First-principles data

r2SCAN on HSE06 geometries run on monoclinic ZrO2 [P21/c], C on O's site next to Hf on Zr's site, charge +3, spin 1/2, on the O site with 3 Zr at a mean 2.09 Å, about C1 symmetry, nucleus: Hf with 6 O at 2.03 to 2.30 Å and 1 C at 2.46 Å, part of the defect, 2.46 Å from the atom with the most spin finished: integrated spin magnetization in the atom's Voronoi volume = 0.048 electrons
r2SCAN+rVV10 on r2SCAN geometries run on an extra Ir atom in amorphous Zr2Al2O7, charge +3, Fermi level at mid-gap, mean over cells' lowest sites (remark: not checked against measurements; a learned potential made the glass) finished: insertion energy relative to bulk Ir = 4.04 eV, solution energy relative to a free Ir atom = -3.54 eV
r²SCAN run on a-InGaO (In:Ga = 3:1), Ga atom (bonded to 5 O at 1.85 to 2.28 Å), pristine structure from quench run 6 (remark: such values missed their lab check; a learned potential made the glass; the sign means little, as η is near 1) finished: gallium-71 quadrupolar coupling C_Q = 17.7 MHz, EFG asymmetry parameter η = 0.92
r2SCAN with HSE06 band edges run on tetragonal MgF2, Br dopant on a F site (remark: the host's gap may be too narrow) finished: (+1/0) CTL above the VBM = 2.36 eV, (+1/0) CTL below the CBM = 7.11 eV
rev-vdW-DF2 run on reaction 3 MoO2Br2(g) + 4 SiH4(g) → Mo(s) + 2 MoOBr3(g) + 4 SiO(g) + 8 H2(g) (remark: this method missed its lab check, putting depositions too far uphill) finished: ZPE-uncorrected reaction energy (electronic energies only) = 5.75 eV, reaction free energy at 200 °C with each gas at 1 bar = 0.97 eV, reaction free energy at 300 °C with each gas at 1 bar = 0.06 eV, reaction free energy at 400 °C with each gas at 1 bar = -0.87 eV
ωB97M-V with measured sublimation enthalpies and rev-vdW-DF2's formation energy of the solid run on reaction Ti(C6H6)2(g) + SiH3N(CH3)2(g) → TiSi(s) + 2 C6H6(g) + CH3NCH2(g) + 2 H2(g) (remark: this method missed its lab check) finished: enthalpy of reaction at 298 K = -1.11 eV
LDA run on antipolar orthorhombic (Pbca) Hf0.5Zr0.5O2 with Gd on 6.25% of the cation sites and compensating vacancies on 1.56% of the O sites, clamped to the polar phase's (001) plane at +2% biaxial strain, in its own lowest orientation, one quasi-random Hf15Zr15Gd2O63 cell (remark: not checked against measurements) finished: minimum pseudocubic lattice parameter = 4.910 Å, intermediate edge length of the pseudocubic cell = 5.115 Å, longest pseudocubic lattice constant = 5.317 Å
r2SCAN+rVV10 run on CHF3 adsorbed on bare In0.5Ga0.5As(110), coverage 0.69 per nm², intact (remark: the alloy is an ordered stand-in) finished: net Bader charge of the adsorbate = -0.04 e, adsorbate-induced shift of the vacuum level = 0.01 eV
PBE0-D3(BJ)//ωB97X-D3(BJ) run on gas-phase dissociation AsMe2(NiPr2) → AsMe(NiPr2) + CH3 (remark: not checked against measurements) finished: dissociation energy at 0 K = 2.55 eV
r2SCAN+rVV10 run on Si(100)-(2×1) fully terminated by H–Si–Si–OH dimers, all oriented the same way along the row, reaction O-H* + AlMe2(OiPr) → O-AlMe(OiPr)* + CH4 (first ligand exchange), calculated in a cell of 1.18 square nanometers (remark: this method missed its lab check on barriers) finished: E(TS) − E(adsorbed reactants) = 0.74 eV, barrier height measured from the separated reactants = -1.01 eV, ΔE‡_rev (adsorbed products → TS) = 1.39 eV
r2SCAN+rVV10 with HSE06 band edges run on ordered GeSe0.25S0.75 [P-1], interstitial Ni, ordered alloy, at the chemical-potential limit that minimizes the defect formation energy, μ_Ni = -0.74 eV referenced to the element (remark: a lower state may be missing; not converged with the cell's size; not checked against measurements) finished: formation energy at the VBM for charge state +3 = 0.77 eV
r2SCAN on HSE06 geometries run on alpha-quartz SiO2 [P3221], C on Si's site next to Zr on Si's site, charge -1, spin 1/2, about C1 symmetry, nucleus: O with 1 C at 1.31 Å and 1 Zr at 2.00 Å, 1.31 Å from the atom with the most spin (remark: a lower, rearranged state exists) finished: ¹⁷O CQ = -7.65 MHz, integrated spin magnetization in the atom's Voronoi volume = 0.089 electrons
r2SCAN on HSE06 geometries run on β-Ga2O3, Li-N pair (Li_Ga–N_O), charge 0, spin 1/2, on the O site with 3 Ga at a mean 1.91 Å and the Ga site with 6 O at a mean 2.00 Å, about C1 symmetry, nucleus: Li with 5 O at 1.94 to 2.22 Å, part of the defect, 2.98 Å from the atom with the most spin finished: isotropic HFCC of ⁷Li = -0.34 MHz, axial component b of the ⁷Li hyperfine tensor (A∥ = A_iso + 2b) = 1.07 MHz, ⁷Li quadrupolar coupling constant CQ = -0.16 MHz, integrated spin magnetization in the atom's Voronoi volume = 0.004 electrons
r2SCAN on HSE06 geometries run on baddeleyite-type HfO2, La-W pair (La_Hf–W_Hf), charge -1, spin 1, about C1 symmetry, nucleus: La with 7 O at 2.24 to 2.45 Å, part of the defect, 3.36 Å from the atom with the most spin (remark: hardly checked against measurements for such a metal; the isotropic part lacks core polarization) finished: isotropic hyperfine constant a_iso of ¹³⁹La = 4.58 MHz, ¹³⁹La dipolar hyperfine term A_dip (A∥ = A_iso + 2A_dip) = 0.53 MHz
one-shot HSE06 on r2SCAN+rVV10 orbitals and geometries run on unsupported (101) nanosheet comprising 6 cationic layers of t-Hf0.5Zr0.5O2 (P42/nmc), indexed on a 3.6 × 3.6 × 5.2 Å cell, Hf and Zr in alternate planes, with 2 H2O taken up on each face, doped with 1 Ge for Hf per 45 Å² cell, dopants in the middle layers (remark: not checked against measurements; sensitive to the arrangement of H; the k-mesh can miss a band edge) finished: ionisation energy at the face with the higher vacuum level before doping = 7.66 eV, ionisation potential at the surface with the lower vacuum level before doping = 7.45 eV, electron affinity at the face with the higher pre-doping vacuum level = 1.94 eV, electron affinity at the face with the lower pre-doping vacuum level = 1.73 eV, calculated VBM–CBM gap (counting any surface states) = 5.72 eV
r2SCAN+rVV10//rev-vdW-DF2 run on HCO on the Ru(0001) surface at a cod precoverage of 1.3 molecules nm⁻², 1.59 nm² cell, cod: 1,5-cyclooctadiene (remark: the same calculation in rev-vdW-DF2 missed its lab check on clean surfaces) finished: formation energy relative to CH4(g), H2O(g) and H2(g) = 1.26 eV